Computed values

Task: estimate the DFT-PBEsol result for boron arsenide (space group F-43m) ([111] compression with full transverse and shear relaxation).
Answer: true compressive stress at 24% compression 80.7 GPa and true compressive stress at 26% compression 55.3 GPa